Computed values

With r2SCAN+rVV10 with HSE06 band edges, we obtain for SiSe2(100) on an Ag2SO4(001) substrate a band offset VBM(SiSe2) − VBM(Ag2SO4) of 0.15 eV and a band offset CBM(SiSe2) − CBM(Ag2SO4) of -0.36 eV.

With r2SCAN+rVV10 with HSE06 band edges, we obtain for monolayer ZrSe2 on Pt(110) (remark: the sheet didn't stay whole; this method failed a lab check: a barrier's change between two contacts, against spectra) an n-type Schottky barrier height of 0.583 eV and a p-type Schottky barrier height of 0.459 eV.

With r2SCAN+rVV10, we obtain for ZnSiAs2(110) with a Cu3Al(001) overlayer (remark: this method failed a lab check: work of separation) an ideal work of separation (W_sep) of 1.47 J m-2.

With r2SCAN+rVV10, we obtain for InF3(0001) with an Ag(111) overlayer a shortest nearest-neighbor distance across the interface of 2.28 Å and an interface dipole barrier of -1.66 eV.

With dielectric-dependent PBE0, we obtain for a-Al0.9Sm0.1O1.5/GaN (remark: a learned potential made the glass; 4f levels left out) a calculated energy gap of the insulator of 7.094 eV.

Calculations on a crystalline Zr3Lu electrode on a-ZrO2, interfacial oxygen 4.5 nm⁻² with r2SCAN with HSE06 band edges (remark: a learned potential made the glass; doubtful) yield a p-type Schottky barrier height of 4.298 eV.

Calculations on the amorphous SiO2/largely crystalline HfO2 stack with an Tl–Sc oxide layer, 75% Tl and 25% Sc with r2SCAN (remark: a learned potential made the glass) yield a shift in threshold voltage of -1.043 V, a thickness increase of 2.552 Å and a ΔE per cation vs. crystalline oxide of -0.463 eV.

Calculations on W in place of Ni at the interface of NiGe(101) on Ge(111) (1.79×10¹⁴ per cm²) with r2SCAN (remark: an idealized interface; this method failed its lab check) yield an electron barrier height of 0.30 eV and a p-type Schottky barrier height of 0.06 eV.

With r2SCAN+rVV10, we obtain for CaNb2O6(010) with a cubic ZnS(110) overlayer an ideal work of separation (W_sep) of 0.67 J m-2, a shortest nearest-neighbor distance across the interface of 2.01 Å and an interface dipole barrier of 0.49 eV.

Calculations on InGaO3(0001) with a LaPb3(111) overlayer with r2SCAN+rVV10 yield a shortest nearest-neighbor distance across the interface of 2.40 Å and an interface dipole barrier of -0.47 eV.

Calculations on GaGeTe on WSi2N4 with HSE06 with r2SCAN's spin-orbit shift yield a calculated band gap Eg of WSi2N4 of 2.730 eV and a calculated band gap Eg of GaGeTe of 1.585 eV.

Calculations on Sr3As4(010) on a CsPbCl3(110) substrate with r2SCAN+rVV10 with HSE06 band edges yield a band offset VBM(Sr3As4) − VBM(CsPbCl3) of 0.56 eV.

Calculations on a crystalline Mo3ZrC4 electrode on a-ZrO2, interfacial oxygen 7 nm⁻² with r2SCAN with HSE06 band edges (remark: a learned potential made the glass; doubtful) yield a p-type Schottky barrier height of 3.621 eV.

Calculations on Hf in place of Si at the interface of SiO2 on Si(111), abrupt model (1.95×10¹⁴ per cm²) with HSE06 (remark: a nearly equal site gives another shift; a lone dopant may differ; an idealized interface; this method failed its lab check) yield an energy of segregation from the silicon interior to the interface of -4.09 eV and a dopant-induced potential step at the SiO2/Si interface (positive when SiO2 bands rise relative to Si) of -0.29 eV.

Calculations on a crystalline HfVN2 electrode on a-HfO2, interfacial oxygen 7 nm⁻² with r2SCAN (remark: a learned potential made the glass; this method failed its lab check) yield an effective work function of the metal on the dielectric of 4.998 eV.

With r2SCAN+rVV10, we obtain for Gd2O3(110) with a Cu3Au(110) overlayer (remark: this method failed a lab check: work of separation) an ideal work of separation (W_sep) of 1.75 J m-2.

With r2SCAN+rVV10, we obtain for CaIr2P2(0001) with an In(101) overlayer a shortest nearest-neighbor distance across the interface of 2.70 Å and an interface dipole barrier of -0.27 eV.

With r2SCAN+rVV10, we obtain for P63/mmc Ti2AlC(0001) on P4/mbm Ta3B2(100) an ideal work of separation (W_sep) of 4.36 J m-2, a shortest nearest-neighbor distance across the interface of 2.15 Å and a contact potential difference Φ(Ti2AlC) − Φ(Ta3B2) of 0.14 eV.

With r2SCAN+rVV10 with HSE06 band edges, we obtain for Cu2HgGeS4(110) on a KErTe2(10-14) substrate (remark: 4f levels left out) a band offset VBM(Cu2HgGeS4) − VBM(KErTe2) of -0.44 eV and a band offset CBM(Cu2HgGeS4) − CBM(KErTe2) of -1.01 eV.

With r2SCAN+rVV10 with HSE06 band edges, we obtain for Co(0001) on an Y2SiO5(001) substrate an n-type Schottky barrier height of 2.90 eV.

Calculations on a Ta2Si/AlGaN2(0001) stack with r2SCAN with HSE06 band edges (remark: this method failed its lab check) yield an n-type Schottky barrier height of 0.81 eV and a p-type Schottky barrier height of 3.37 eV.

Calculations on a largely disordered HfOs electrode on a-Al2O3 with r2SCAN with HSE06 band edges (remark: a learned potential made the glass; doubtful) yield a p-type Schottky barrier height of 4.495 eV.

Calculations on a TaPd2/AlGaN2(10-10) stack with r2SCAN with HSE06 band edges (remark: this method failed its lab check) yield an n-type Schottky barrier height of 1.69 eV and a p-type Schottky barrier height of 2.49 eV.

Calculations on an AuGa/GaN(0001) stack with r2SCAN yield an interfacial energy per unit area (γ_int) of 1.26 J m-2.

With r2SCAN+rVV10 with HSE06 band edges, we obtain for P41212 Ti5Si4(100) on Pnma SrY2O4(100) (remark: this method failed a lab check: a barrier's change between two metals on one substrate) an n-type Schottky barrier height of 1.30 eV and a p-type Schottky barrier height of 4.00 eV.

Calculations on Rh(001) on a baddeleyite-type ZrO2(001) substrate with r2SCAN+rVV10 yield an interfacial separation of 1.55 Å.

Experiment gives the interface of GaSb with ZnTe a valence band offset of 0.34 eV (GaSb's edge is the higher, (110) face, crystalline ZnTe on GaSb(110), photoemission). With HSE06+SOC, we obtain for the junction between GaSb and ZnTe grown on GaSb(110) a band offset VBM(GaSb) − VBM(ZnTe) of 0.782 eV, a calculated band gap Eg of GaSb of 0.593 eV and a calculated band gap Eg of ZnTe of 1.953 eV.

With r2SCAN+rVV10 with HSE06 band edges, we obtain for BaSe(100) on a Li2CeN2(10-11) substrate a band offset VBM(BaSe) − VBM(Li2CeN2) of -0.77 eV and a band offset CBM(BaSe) − CBM(Li2CeN2) of -0.79 eV.

With HSE06, we obtain for TiC(111) contact to 4H-SiC(000-1) with interstitial F at the interface (3.05 x 10^14 cm^-2) (remark: a lone dopant may differ; an idealized interface; the same calculation in r2SCAN failed its lab check on Si and Ge) a ΔφBn, doped minus clean interface of 0.75 eV.

Calculations on amorphous SiO2/largely crystalline HfO2 with an oxide layer of 75% Ho and 25% U with r2SCAN (remark: a learned potential made the glass) yield a shift in threshold voltage of -0.225 V, a thickness increase of 2.879 Å and a ΔE per cation vs. crystalline oxide of 0.042 eV.

With r2SCAN+rVV10, we obtain for Ga(010) on a La2O3(0001) substrate (remark: this method failed a lab check: a work of adhesion's change between two substrates) a separation work of 0.93 J m-2, a work of adhesion (capped at twice the metal surface energy) of 0.93 J m-2 and a contact angle θ of 107 deg.

Calculations on BaSrTi2O6(100) [perovskite (110)] on a BeTe(110) substrate with r2SCAN+rVV10 with HSE06 band edges yield a band offset VBM(BaSrTi2O6) − VBM(BeTe) of -3.50 eV and a band offset CBM(BaSrTi2O6) − CBM(BeTe) of -2.58 eV.